The reaction O-H* + Ru(EtCp)2 → O-Ru(EtCp)* + EtCpH (Ru(EtCp)2 = bis(ethylcyclopentadienyl)ruthenium) at a full inhibitor layer of bis(dimethylamino)dimethylsilane (bound by SiMe2(NMe2)2 + H* → SiC4H12N* + C2H7N; 2.1 per nm²) on OH-terminated amorphous SiO$_2$ (4.1 OH nm⁻²) (1.45 nm² periodic slab model) was studied in rev-vdW-DF2//r2SCAN+rVV10 (remark: not checked against measurements; one patch of a glass that a learned potential made; the slab has a lower form), where its saddle-point energy relative to the isolated reactants equals 2.41 eV, its activation energy E$_a$ referenced to the adsorbed state equals 3.16 eV, its energy of the adsorbed products relative to the separated reactants equals 1.78 eV and its reaction energy between isolated reactants and isolated products equals 2.28 eV.
Within r2SCAN+rVV10, bis(ethylcyclopentadienyl)ruthenium adsorbed on a full inhibitor layer of hexanethiol (bound by HexSH → C6H13S* + ½ H2; 5.7 per nm²) on bare Ru(0001) (1.57 nm² cell) is found to have a d(C_mol···H_inh), shortest of 2.62 angstrom, a Δz of the precursor's Ru from the undisturbed layer's top heavy atom, positive above it of 3.9 angstrom and a net Bader charge of the adsorbed molecule of 0.01 e.
Within r2SCAN ΔSCF on r2SCAN+rVV10 geometries, a C atom (in C3H7Cl2Si; bonded to 2 H, C and Si) of reacted Si(nPr)Cl3 (split into C3H7Cl2Si (on Hf and O) and Cl (on Hf)) on hydroxylated m-HfO$_2$(-111) slab with 2.3 singly coordinated and 2.3 bridge-bonded OH groups per nm² of surface (coverage = 0.76/nm2) (remark: its lab check passed, but had no case like this; other products may be lower) is found to have a C 1s BE (vs. E$_{vac}$ of the adsorbate-free surface, one-point calibration to experiment) of 289.27 eV.
The V$_{Si}$–H$_{i}$ center in orthorhombic Si$_2$N$_2$O (Cmc2$_1$, no. 36) (charge -2, spin 1/2, about C1 symmetry, nucleus: H with 1 O at 1.01 Å, part of the defect, 2.55 Å from the atom with the most spin) was studied in DD-PBE0 on HSE06 geometries, where its isotropic component of the ¹H hyperfine tensor equals 0.12 MHz, its electron–nuclear dipolar coupling A$_{dip}$ of ¹H (A∥ = A$_{iso}$ + 2A_dip) equals 3.93 MHz and its integrated spin magnetization in the atom's Voronoi volume equals 0.001 electrons.
Bis(ethylcyclopentadienyl)ruthenium adsorbed on a full inhibitor layer of aniline (bound by aniline → C6H6N* + ½ H2; 2.0 per nm²), less one molecule per cell, on bare Co(0001) slab (1.47 nm² periodic slab model) was studied in transition-state theory on r2SCAN+rVV10 (remark: not checked against measurements; with estimated vibrations), where its Arrhenius parameter E$_a$ of molecular desorption at 250 °C equals 1.13 eV, its log10 A (s⁻¹), molecular desorption, 250 °C equals 18.2, its log10 of the rate coefficient for molecular desorption in s⁻¹ at 150 °C equals 4.8, its log10 of the rate coefficient for molecular desorption in s⁻¹ at 250 °C equals 7.4 and its log10 of the rate coefficient for molecular desorption in s⁻¹ at 350 °C equals 9.1.
An O atom (neighbours In at 2.11 Å (which has 5 O), In at 2.12 Å (5 O), In at 2.13 Å (5 O); 2.81 Å from the defect) at an O vacancy (charge 0; the missing O was bonded to 1 In, 1 Ga and 1 Zn; nearest metals Ga at 1.7 Å, Zn at 1.8 Å, In at 2.4 Å, Zn at 3.2 Å and In at 3.4 Å) in amorphous-phase InGaZnO$_4$ was studied in r²SCAN (remark: not checked against measurements; a learned potential made the glass; with the core hole its sign may differ), where its initial-state oxygen 1s core-electron binding energy minus its mean value in the film without defects equals 0.06 eV and its initial-state ΔBE(O 1s) vs. the same atom without the defect equals 0.45 eV.
Within DFT-LDA, monoclinic (P21/c) Hf0.5Zr0.5O2 with Ba on 6.25% of the cation sites and compensating vacancies on 3.12% of the O sites (clamped to the polar phase's (111) plane at +2% biaxial strain, in its own lowest orientation, one quasi-random Hf15Zr15Ba2O62 cell) (remark: not checked against measurements) is found to have a shortest axis of the pseudocubic unit cell of 4.927 angstrom, an intermediate edge length of the pseudocubic cell of 5.112 angstrom and a long-axis lattice parameter of the pseudocubic cell of 5.300 angstrom.
Rh(CH$_3$)(CO)$_2$(a) → Rh(CO)$_2$(a) + CH$_3$(a) on the rhodium (111) surface was studied in optB88-vdW//rev-vdW-DF2 (remark: this method puts whole depositions too far uphill), where its reaction energy with each species adsorbed separately equals 0.00 eV.